First-principles data

Within HSE06, NaAgFe2S4 in Pc, no. 7 is found to have a calculated VBM–CBM gap of 2.11 eV.